Computed values

silver interstitial in amorphous Si₄O₅N₂, charge state +1, ground-state site in each structural model, averaged over models by r²SCAN (remark: a learned potential made the glass) -> q_Bader(Ag) 0.67 e, net spin moment 0.0 Bohr magnetons
Mo3Si (Pm-3n), Ag migration by the vacancy mechanism, on Mo's site, paired with a vacancy of Mo by r²SCAN -> net Bader charge of the Ag atom in the transition state -0.40 e, Ag magnetic moment at the saddle point 0 Bohr magnetons, V_rel (saddle point) 0.5 Å³, nearest silver-silicon distance at the transition state 2.55 angstrom, nearest silver-molybdenum distance at the transition state 2.61 angstrom